Computed values

With PET-OMAD-S (machine-learned potential), we obtain for BaNaSi4 (barium sodium silicide) (space group P2/m) a Voigt–Reuss–Hill shear modulus of 32.96 GPa, an E_VRH of 80.71 GPa, an isotropic Poisson ratio (VRH) of 0.224, an aggregate compressional wave velocity VP of 5.351 km/s, a polycrystalline transverse sound velocity of 3.190 km/s and a θD from the mean sound velocity of 368.1 K.
Calculations on aluminum orthovanadate (AlVO4) (space group Cmmm) with MACE-MPA-0+D3(BJ) (machine-learned potential) yield a Voigt–Reuss–Hill shear modulus of 115.0 GPa, an E_VRH of 291.2 GPa, an isotropic Poisson ratio (VRH) of 0.266, an aggregate compressional wave velocity VP of 9.326 km/s, a polycrystalline transverse sound velocity of 5.266 km/s and a θD from the mean sound velocity of 824.3 K.
Calculations on the Fe-Pt-Pd compound Fe2PtPd (space group I4/mmm) with PET-OMat-S (machine-learned potential) yield a Voigt–Reuss–Hill shear modulus of 126.3 GPa, an E_VRH of 228.5 GPa, a single-crystal elastic constant C11 of 176.3 GPa, a single-crystal elastic constant C12 of 17.78 GPa, a single-crystal elastic constant C13 of 7.76 GPa and a single-crystal elastic constant C33 of 158.2 GPa.
Calculations on Sr2ZrNbO6 (strontium zirconium niobium oxide) (space group P4/mmm) with SevenNet-l3i5 (machine-learned potential) yield a Voigt–Reuss–Hill shear modulus of 69.79 GPa, an E_VRH of 182.0 GPa, an isotropic Poisson ratio (VRH) of 0.304, an aggregate compressional wave velocity VP of 6.824 km/s, a polycrystalline transverse sound velocity of 3.622 km/s and a θD from the mean sound velocity of 497.5 K.
Calculations on Li2Ga2SiGe3O12 (space group P1) with MACE-MPA-0 (machine-learned potential) yield a Voigt–Reuss–Hill shear modulus of 38.22 GPa, an E_VRH of 101.6 GPa, an isotropic Poisson ratio (VRH) of 0.329, an aggregate compressional wave velocity VP of 5.885 km/s, a polycrystalline transverse sound velocity of 2.969 km/s and a θD from the mean sound velocity of 441.4 K.
Calculations on Co2PtNiSi4 (space group Pm) with MACE-MPA-0 (machine-learned potential) yield a Voigt–Reuss–Hill shear modulus of 83.43 GPa and an E_VRH of 217.4 GPa.
With PBE, we obtain for Al4PAs3 (space group Pmm2) a Voigt–Reuss–Hill shear modulus of 41.43 GPa, an E_VRH of 104.1 GPa, an isotropic Poisson ratio (VRH) of 0.256, a Vickers hardness (empirical model) of 6.257 GPa and an aggregate compressional wave velocity VP of 6.188 km/s.
Calculations on the Fe-Co-Ni compound Fe2CoNi (space group R-3m) with PET-OMat-S (machine-learned potential) yield a Voigt–Reuss–Hill shear modulus of 47.84 GPa, an E_VRH of 131.0 GPa, a single-crystal elastic constant C11 of 255.9 GPa, a single-crystal elastic constant C12 of 135.1 GPa, a single-crystal elastic constant C13 of 96.72 GPa and a single-crystal elastic constant C33 of 331.6 GPa.
With PBEsol, we obtain for NaLiCu2Se2 (sodium lithium copper selenide) (space group P4mm) a Voigt–Reuss–Hill shear modulus of 18.66 GPa, an E_VRH of 47.92 GPa, a single-crystal elastic constant C11 of 103.2 GPa, a single-crystal elastic constant C12 of 11.92 GPa and a single-crystal elastic constant C13 of 26.78 GPa.
With PBEsol, we obtain for high-pressure rhombohedral KO3Cl a Voigt–Reuss–Hill shear modulus of 10.06 GPa, an E_VRH of 24.82 GPa, a single-crystal elastic constant C11 of 38.58 GPa, a single-crystal elastic constant C12 of 12.23 GPa and a single-crystal elastic constant C13 of 11.14 GPa.
Calculations on SnP2 (tin phosphide) (space group Pa-3) with MACE-MPA-0 (machine-learned potential) yield a Voigt–Reuss–Hill shear modulus of 35.85 GPa, an E_VRH of 88.97 GPa, a single-crystal elastic constant C11 of 112.9 GPa, a single-crystal elastic constant C12 of 29.36 GPa, a single-crystal elastic constant C44 of 32.37 GPa and an isotropic Poisson ratio (VRH) of 0.241.
With EAM (force field), we obtain for the Cu-Pt-Ni compound Cu2PtNi (space group Cmmm) a Voigt–Reuss–Hill shear modulus of 60.76 GPa, an E_VRH of 163.6 GPa, an isotropic Poisson ratio (VRH) of 0.346, an aggregate compressional wave velocity VP of 4.379 km/s, a polycrystalline transverse sound velocity of 2.123 km/s and a θD from the mean sound velocity of 312.6 K.
Calculations on Mg2CuZnO4 (magnesium copper zinc oxide) (space group Amm2) with MACE-MPA-0 (machine-learned potential) yield a Voigt–Reuss–Hill shear modulus of 27.26 GPa, an E_VRH of 75.38 GPa, an isotropic Poisson ratio (VRH) of 0.382, an aggregate compressional wave velocity VP of 6.032 km/s, a polycrystalline transverse sound velocity of 2.632 km/s and a θD from the mean sound velocity of 378.9 K.
Calculations on SnSi6C3 (space group Cm) with PET-OMAD-S (machine-learned potential) yield a Voigt–Reuss–Hill shear modulus of 63.34 GPa, an E_VRH of 162.5 GPa, an isotropic Poisson ratio (VRH) of 0.283, an aggregate compressional wave velocity VP of 7.313 km/s, a polycrystalline transverse sound velocity of 4.026 km/s and a θD from the mean sound velocity of 557.8 K.
With SevenNet-l3i5 (machine-learned potential), we obtain for YInSi2O7 (space group C2) a Voigt–Reuss–Hill shear modulus of 57.38 GPa, an E_VRH of 151.2 GPa, an isotropic Poisson ratio (VRH) of 0.318, an aggregate compressional wave velocity VP of 7.016 km/s, a polycrystalline transverse sound velocity of 3.626 km/s and a θD from the mean sound velocity of 515.8 K.
With bond-order (force field), we obtain for Cd2SeTe (space group P3m1) a Voigt–Reuss–Hill shear modulus of 17.90 GPa, an E_VRH of 47.21 GPa, a single-crystal elastic constant C11 of 66.01 GPa, a single-crystal elastic constant C12 of 35.75 GPa, a single-crystal elastic constant C13 of 28.01 GPa and a single-crystal elastic constant C33 of 74.81 GPa.